With r²SCAN+rVV10, we obtain for a freestanding Hf0.5Zr0.5O2 membrane with (010) faces and 6 cation layers, derived from the monoclinic P21/c polymorph (Hf and Zr in alternate planes, with 3 H2O taken up on each face per 27 Å² cell) (remark: not checked against measurements; some molecules are loosely bound and turn easily; sensitive to the arrangement of H) a separation of cation layers 1 and 2 (layer 1 at the face with the higher vacuum level) of 2.611 angstrom, a separation of cation layers 2 and 3 (layer 1 at the face with the higher vacuum level) of 2.606 angstrom, a separation of cation layers 3 and 4 (layer 1 at the face with the higher vacuum level) of 2.604 angstrom, a separation of cation layers 4 and 5 (layer 1 at the face with the higher vacuum level) of 2.606 angstrom and a separation of cation layers 5 and 6 (layer 1 at the face with the higher vacuum level) of 2.610 angstrom.
With r²SCAN+rVV10, we obtain for a freestanding ZrO2 membrane with (-111) faces and 6 cation layers, derived from the monoclinic P21/c polymorph (with 2 H2O taken up on each face per 44 Å² cell) (remark: not checked against measurements) a cation interlayer distance d_1,2, counted from the surface and averaged over the two sides of the slab of 3.165 angstrom, a cation interlayer distance d_2,3, counted from the surface and averaged over the two sides of the slab of 3.170 angstrom and a cation interlayer distance d_3,4, counted from the surface and averaged over the two sides of the slab of 3.171 angstrom.